According to GGA-PBE, the (100) surface of PdNiSi2 in Pmn21 (5.1 Å film) has an E_surf of 1.40 J/m². According to PBE+D3(BJ), neutral H(i) in LaCu2Ge2 in I4/mmm, no. 139 (25-site supercell, all Δμ = 0 relative to the elemental phases) (remark: doubtful: it includes the strain energy of another functional's geometry) has a defect formation enthalpy ΔHf of 0.46 eV. At the r2SCAN+rVV10 level, a two-dimensional crystal of HfZrSe3Te in Pm, no. 6 (2-layer) shows a workfunction of 5.10 eV. At the HSE06@PBE level, a two-dimensional crystal of Hf2ZrSe6 in C2/m, no. 12 (2-layer) shows an ionisation energy of 5.88 eV. At the LDA level, the (0001) hexagonal Gd2O3 surface (5.8-Å-thick slab) shows a maximum local spin moment of 6.775 μB. According to MACE-MPA-0 (machine-learned potential), neutral V(Mg) in B4 MgO (supercell size: 48 atoms, chemical potential limit: O-rich) has a defect formation enthalpy ΔHf of 1.21 eV. At the GGA-PBE level, Hg(Na) in nitratine (NaNO3) in R-3c, no. 167 (substitution level 1/8) shows a total spin magnetic moment of the cell of 0.998 μB and a maximum local spin moment of 0.392 μB. At the LAK level, SnGe2SiO8 in C2, no. 5 shows a hole effective mass (harmonic mean over directions) of 3.663 mₑ.